Computed values

Within r2SCAN, Ti4IrSe8 (P-3m1) is found to have a V/N of 20.4 Å3/atom.